compound, space group, case, method, result
(0001) Lu2O3 surface, "P-3m1, No. 164", t_film = 16.9 Å, PBE+D3, VBM depth below vacuum 6.35 eV
BiSb3Te6, Cm, "neutral Te vacancy (site 2 of 6), 30-atom cell, from the pure elements", PBE+D3(BJ), E_form 1.64 eV